At the HSE06 level, a N-for-O substitution in Ga1 In1 O4 Zn1 [P2/m] (Ga and Zn ordered in rows, charge +1, spin 1, on the O site with 2 Ga and 2 Zn at a mean 1.99 Å, about Cs symmetry) (remark: this charge is never the stable one) shows a total spin population on the Ga atoms of -0.01 electrons, a total spin population on the In atoms of 0.00 electrons, a total spin population on the N atoms of 1.50 electrons, a total spin population on the O atoms of 0.41 electrons and a total spin population on the Zn atoms of 0.10 electrons.
At the DD-PBE0 on HSE06 geometries level, a Mn-for-Ga substitution in wurtzite GaN [P6$_{3}$mc] (charge -1, spin 5/2, about C3v symmetry) shows a total spin population on the Ga atoms of 0.12 electrons, a total spin population on the Mn atoms of 4.52 electrons and a total spin population on the N atoms of 0.35 electrons.